Task: estimate the DFT-PBEsol result for the band of the Si-O stretch of OH bonded to Hf and Si (one mode per cell) at the reacting site after the step Hf-O-H* + GaMe3 → Hf-O-GaMe2* + CH4 (earlier: HfCl4 binds at O-H and loses Cl as HCl, then H2O replaces the grafted group's Cl with OH, releasing HCl (three times)) on (101) surface of α-cristobalite SiO2 with 4.9 Q³ silanols/nm² (1.6 nm² cell) (remark: the product may have lower forms).
Answer: mean internuclear distance r of the bonds taking part in the stretch 1.679 Å